DFT results

The (100) facet of iridium dioxide [P42/mnm] (4.5 Å slab) was studied in PBE, where its E_vac − EF equals 6.06 eV.